DFT results

Task: estimate the HSE06 on r2SCAN geometries result for an O atom (neighbours Ga at 1.84 Å (which has 4 O), Ga at 1.88 Å (4 O), Zn at 1.99 Å (4 O); 2.56 Å from the defect) at an O vacancy holding one H (charge +1; as H on metal; the missing O was bonded to 1 In, 1 Ga and 1 Zn; nearest metals Zn at 1.9 Å, In at 2.1 Å, Ga at 2.7 Å, Zn at 3.4 Å and Zn at 3.4 Å) in amorphous InGaZnO4 of low density (5.53 g/cm³) (remark: such values missed their lab check; a learned potential made the glass; includes a lasting rearrangement of the glass).
Answer: nuclear quadrupole coupling constant C_Q of ¹⁷O 5.47 MHz and asymmetry η$_{Q}$ of the quadrupole coupling tensor 0.07